| Compound | Space group | System | Functional | Remark | Result |
|---|---|---|---|---|---|
| MgPtIn | F-43m, No. 216 | - | HISS | - | near-Fermi-level density of states (DOS, window half-width ≈ 0.4 eV) 0.362 states/eV per atom |
| Hf3Cu4Si2 | P-62m, No. 189 | - | DFT-PBEsol | - | near-Fermi-level density of states (DOS, window half-width ≈ 0.4 eV) 0.337 states/eV per atom |
| Fe6Si | R-3m | Cr substituting for Fe (next to 8 Fe), 1 in 24 | DFT-r2SCAN | doubtful | near-Fermi-level density of states (DOS, window half-width ≈ 0.4 eV) 0.627 states/eV per atom; DOS spin polarization near E_F -35.15 %; net spin magnetization integrated over the cell 53.62 μ_B; largest atomic spin magnetic moment 2.710 μ_B |
| HfTi5V2N4 | Pm | - | rev-vdW-DF2 | - | near-Fermi-level density of states (DOS, window half-width ≈ 0.4 eV) 0.580 states/eV per atom |
| Zr2PdNiCu2In2 | P-4m2, No. 115 | cadmium-on-copper substitution (site 2 of 2), 1 in every 8 substituted | DFT-r2SCAN | - | near-Fermi-level density of states (DOS, window half-width ≈ 0.4 eV) 0.365 states/eV per atom |
| IrIn3 | Pnma | - | vdW-DF3-opt1 | - | near-Fermi-level density of states (DOS, window half-width ≈ 0.4 eV) 0.395 states/eV per atom |
| Ti4Zn | I4/mmm, No. 139 | - | HSE12s | - | near-Fermi-level density of states (DOS, window half-width ≈ 0.4 eV) 0.829 states/eV per atom |
| V2Ni9Ga | P4/mmm | Hg substituting for Ga, 1 in 4 | GAM | - | near-Fermi-level density of states (DOS, window half-width ≈ 0.4 eV) 0.998 states/eV per atom; DOS spin polarization near E_F 15.72 %; largest atomic spin magnetic moment 0.340 μ_B |
| rhombohedral perovskite LaCuO3 | - | - | OFR2 | - | near-Fermi-level density of states (DOS, window half-width ≈ 0.4 eV) 0.261 states/eV per atom |
| Ti5Al2C3 | R-3m, No. 166 | palladium-on-aluminum substitution, 1 in every 8 substituted | optPBE-vdW | - | near-Fermi-level density of states (DOS, window half-width ≈ 0.4 eV) 0.449 states/eV per atom |
| Pt3ZrTeSe7 | P3m1, No. 156 | neutral zirconium self-interstitial, 36-atom host supercell | GFN1-xTB (tight binding) | - | near-Fermi-level density of states (DOS, window half-width ≈ 0.4 eV) 0.842 states/eV per atom |
| LaNi3Cu2 | P6/mmm | - | r2SCAN+SOC | - | near-Fermi-level density of states (DOS, window half-width ≈ 0.4 eV) 0.638 states/eV per atom |
| Au4Ag3Bi | Pmma, No. 51 | - | DFT-HSE06 | doubtful | near-Fermi-level density of states (DOS, window half-width ≈ 0.4 eV) 0.233 states/eV per atom |
| Ca3PdAg2 | P4/mmm, No. 123 | neutral silver-site vacancy, 24-atom host supercell | DFT-r2SCAN | - | near-Fermi-level density of states (DOS, window half-width ≈ 0.4 eV) 0.544 states/eV per atom |
| ZrNbNi2Ge4 | P4mm, No. 99 | neutral nickel-site vacancy, 32-atom host supercell | DFT-r2SCAN | - | near-Fermi-level density of states (DOS, window half-width ≈ 0.4 eV) 0.480 states/eV per atom; DOS spin polarization near E_F -8.26 %; net spin magnetization integrated over the cell 3.006 μ_B; largest atomic spin magnetic moment 0.530 μ_B |
| RuRh3 | Pm-3m, No. 221 | neutral rhodium-site vacancy, 32-atom host supercell | DFT-HSE06 | - | near-Fermi-level density of states (DOS, window half-width ≈ 0.4 eV) 0.942 states/eV per atom |
| V5S4 | I4/m, No. 87 | bromine-on-sulfur substitution, 1 in every 12 substituted | r2SCAN-L | - | near-Fermi-level density of states (DOS, window half-width ≈ 0.4 eV) 0.681 states/eV per atom |
| Ti3Mn2 | P4/mmm, No. 123 | rhenium-on-manganese substitution (site 1 of 2), 1 in every 16 substituted | DFT-PBEsol | - | near-Fermi-level density of states (DOS, window half-width ≈ 0.4 eV) 1.299 states/eV per atom; net spin magnetization integrated over the cell 0.000 μ_B; largest atomic spin magnetic moment 0.000 μ_B |
| WTa6 | C2/m, No. 12 | - | DFT-r2SCAN | - | near-Fermi-level density of states (DOS, window half-width ≈ 0.4 eV) 1.110 states/eV per atom |
| L12 TaIr3 | - | - | DFT-PBEsol | - | near-Fermi-level density of states (DOS, window half-width ≈ 0.4 eV) 0.409 states/eV per atom |
| Ta2NbB4 | P1, No. 1 | - | DFT-PBEsol | - | near-Fermi-level density of states (DOS, window half-width ≈ 0.4 eV) 0.279 states/eV per atom; enthalpy of mixing ΔH_mix from the Immm end members Ta3B4 and Nb3B4 -5.430 meV atom⁻¹ |
| Hf2AgCu | P4mm, No. 99 | neutral copper-site vacancy, 32-atom host supercell | DFT-r2SCAN | - | near-Fermi-level density of states (DOS, window half-width ≈ 0.4 eV) 0.506 states/eV per atom |
| Ga2Al2AsSb3 | P3m1 | neutral Sb vacancy (next to 1 Al and 3 Ga), 32-atom cell | optPBE-vdW | - | near-Fermi-level density of states (DOS, window half-width ≈ 0.4 eV) 0.109 states/eV per atom |
| Cu2C3S3 | P-1, No. 2 | ruthenium-on-copper substitution (site 2 of 3), with 25% ruthenium | DFT-HSE06 | - | near-Fermi-level density of states (DOS, window half-width ≈ 0.4 eV) 0.201 states/eV per atom |